DFT results

Calculations on cubic CuPd₂Mg (Fm-3m) with EAM (force field) yield a volume of 15.9 Å³/atom.

Calculations on the neutral H interstitial (Hᵢ) in cubic La₄Ge₃ (I-43d) (periodic cell with 28 atoms) with DFT (r2SCAN) yield a largest shift of a host atom of 0.147 Å.